Calculated properties

Formula, System, Theory, Remark, Shortest H_ads–In_surf bond distance [Å], "Largest Si-H bond length change, adsorbed minus free molecule [Å]", Largest change in Si–Si bond distance upon adsorption [Å]
Si₂H₆ on bare C-type (bixbyite) In₂O₃(111), associative (non-dissociative) adsorption at 0.56 nm⁻², r²SCAN+rVV10, "at best metastable, as a reacted form is lower in r2SCAN+rVV10", 2.37, 0.021, 0.007